SCAN+rVV10 gives a substitutional tin impurity at the gallium site in AuGaPd2Sc4 (R-3m) (sublattice concentration 1/4) (remark: doubtful: it includes the strain energy of another functional's geometry) a substitutional energy of 0.03 eV.
DFT-PBEsol gives CdMgS4Zn2 (I-42m) a harmonic mean of the directional hole effective masses of 0.428 m₀, a modulus of rigidity (Hill average) of 24.14 GPa, a modulus of elasticity (Hill average) of 64.80 GPa, an elastic stiffness coefficient c11 of 85.12 GPa, an elastic stiffness coefficient c12 of 58.66 GPa and an elastic stiffness coefficient c13 of 59.06 GPa.
HISS+SOC gives the SSn(001) surface (P4/nmm) (17.2 Å thick film) a calculated Eg (direct) of 1.382 eV. Experimentally, bulk SSn (orthorhombic, Pnma) has a smallest direct gap of 1.3 eV.
rVV10 gives a substitutional phosphorus impurity at the selenium site in HfSe6Sn2 (R-3) (sublattice concentration 1/24) a density of states within about 0.4 eV of the Fermi energy of 0.379 states/eV per atom.
N12 predicts that Sn substituting for In (site 1 of 3) in Sr5In3 (Fmmm) (1 in 12) has a density of states within about 0.4 eV of the Fermi energy of 1.007 states/eV per atom.
DFT (LDA) predicts that the AlCuSSe(010) surface (Cc) (15.3 Å thick film) has an IP of 5.59 eV.
DFT-HSE06 gives a (110) film of Y2RuCo (about 7 Å thick, with Pt for the outermost Co) a magnetic moment per atom of 0.21 μ_B/atom.
DFT-r2SCAN predicts that the Nb3PdS6(11-20) surface (R-3) (8.7 Å thick film) has a γ_surf of 0.40 J m-2.
DFT-r2SCAN gives a neutral vacancy on the tantalum sublattice in Bi2NaO6Ta (R3) (40-atom cell, chemical potentials of the pure elements) a formation enthalpy of 13.67 eV.
DFT-r2SCAN gives the neutral hydrogen interstitial in Hf3Ru4Zr (Pmmm) (32-atom cell, chemical potentials of the pure elements) a formation enthalpy of 0.34 eV.
DFT-r2SCAN predicts that the neutral lithium interstitial in Ca4O11Ti4 (Pm) (38-atom simulation cell) has a density of states within about 0.4 eV of the Fermi energy of 0.236 states/eV per atom, a degree of spin polarisation around EF of 23.11 %, a net spin magnetic moment per cell of 0.912 μB and a largest local spin magnetic moment μ_spin of 0.170 μB.
AM05 gives a substitutional sulfur impurity at the chlorine site in Cl6Cs2FeNa (I4/mmm) (sublattice concentration 1/18) (remark: doubtful: it includes the strain energy of another functional's geometry) a substitutional energy of 2.11 eV.